1. Pd₂Sr₃Sb₃ (Cmcm): r2SCAN+rVV10 average QTAIM charge of Sr 1.36 e, average QTAIM charge of Pd -0.80 e, average QTAIM charge of Sb -0.83 e
2. AgCuLa₂As₂O₂ (P-4m2): DFT-r2SCAN average QTAIM charge of La 2.01 e, average QTAIM charge of Cu 0.22 e, average QTAIM charge of Ag -0.02 e, average QTAIM charge of As -0.76 e, average QTAIM charge of O -1.35 e
3. Ru₄FeHf₃ (P4/mmm): DFT-r2SCAN average QTAIM charge of Hf 1.57 e, average QTAIM charge of Fe 0.51 e, average QTAIM charge of Ru -1.31 e
4. PON3H6 (P21/c): r2SCAN+rVV10 average QTAIM charge of P 3.72 e, average QTAIM charge of O -1.55 e, average QTAIM charge of N -1.65 e, average QTAIM charge of H 0.46 e
5. YPdPt4 (F-43m): DFT-r2SCAN average QTAIM charge of Y 1.91 e, average QTAIM charge of Pd -0.10 e, average QTAIM charge of Pt -0.45 e
6. Tb2Pt7In16 (Cmmm): DFT-r2SCAN average QTAIM charge of Tb 1.57 e, average QTAIM charge of Pt -1.42 e, average QTAIM charge of In 0.43 e
7. Ca2Ag5F12 (P-1): DFT-r2SCAN average QTAIM charge of Ag 1.05 e, average QTAIM charge of Ca 1.69 e, average QTAIM charge of F -0.72 e
8. Sn₃In₃Au₄ (P3m1): DFT-r2SCAN average QTAIM charge of Au -0.90 e, average QTAIM charge of In 0.63 e, average QTAIM charge of Sn 0.57 e
9. Pd₃Si (I-4): DFT-r2SCAN average QTAIM charge of Pd -0.29 e, average QTAIM charge of Si 0.88 e
10. PtMnTi₂ (Fm-3m): DFT-r2SCAN average QTAIM charge of Ti 1.35 e, average QTAIM charge of Mn -0.42 e, average QTAIM charge of Pt -2.28 e
11. SnAgTlS₃ (Pnma): DFT-r2SCAN average QTAIM charge of Tl 0.60 e, average QTAIM charge of Ag 0.39 e, average QTAIM charge of Sn 1.67 e, average QTAIM charge of S -0.89 e
12. KTlC₄N₄ (I4₁/a): DFT-r2SCAN average QTAIM charge of K 0.91 e, average QTAIM charge of Tl 1.32 e, average QTAIM charge of C 0.82 e, average QTAIM charge of N -1.38 e
13. Sr₂P₂S₆·10H₂O (P-1): r2SCAN+rVV10 average QTAIM charge of Sr 1.68 e, average QTAIM charge of H 0.61 e, average QTAIM charge of P 1.39 e, average QTAIM charge of O -1.26 e, average QTAIM charge of S -0.94 e
14. La₅CaTe₆ (C2/m): r2SCAN+rVV10 average QTAIM charge of Ca 1.43 e, average QTAIM charge of La 1.50 e, average QTAIM charge of Te -1.49 e
15. Ti₂ScN (Cmmm): DFT-r2SCAN average QTAIM charge of Sc 1.31 e, average QTAIM charge of Ti 0.34 e, average QTAIM charge of N -2.00 e
16. C₃H₅N₉O₃ (P2₁): r2SCAN+rVV10 average QTAIM charge of C 0.99 e, average QTAIM charge of H 0.43 e, average QTAIM charge of O -0.72 e, average QTAIM charge of N -0.32 e
17. In₂Fe₃La₁₂ (I4/mmm): DFT-r2SCAN average QTAIM charge of La 0.68 e, average QTAIM charge of Fe -1.47 e, average QTAIM charge of In -1.86 e
18. ScBaLiSe₃ (Cmcm): DFT-r2SCAN average QTAIM charge of Li 0.86 e, average QTAIM charge of Ba 1.47 e, average QTAIM charge of Sc 1.82 e, average QTAIM charge of Se -1.38 e
19. ScAg₂TlF₆ (R-3): DFT-r2SCAN average QTAIM charge of Tl 0.90 e, average QTAIM charge of Ag 0.78 e, average QTAIM charge of Sc 2.24 e, average QTAIM charge of F -0.78 e
20. CsZn₂BO₃Cl₂ (R32): DFT-r2SCAN average QTAIM charge of Cs 0.88 e, average QTAIM charge of Zn 1.33 e, average QTAIM charge of B 2.42 e, average QTAIM charge of O -1.49 e, average QTAIM charge of Cl -0.74 e
21. Mo₂K₃Br₉ (P6₃/m): r2SCAN+U+rVV10 average QTAIM charge of K 0.87 e, average QTAIM charge of Mo 1.50 e, average QTAIM charge of Br -0.62 e
22. FeMn₅V₆ (Immm): DFT-r2SCAN average QTAIM charge of V 0.62 e, average QTAIM charge of Mn -0.59 e, average QTAIM charge of Fe -0.78 e
23. KRb₂AsBr₆ (Fm-3m): r2SCAN+rVV10 average QTAIM charge of Rb 0.90 e, average QTAIM charge of K 0.81 e, average QTAIM charge of As 1.11 e, average QTAIM charge of Br -0.62 e
24. TiZnFr₂S₄ (Fddd): r2SCAN+rVV10 average QTAIM charge of Fr 0.84 e, average QTAIM charge of Zn 0.87 e, average QTAIM charge of Ti 1.77 e, average QTAIM charge of S -1.08 e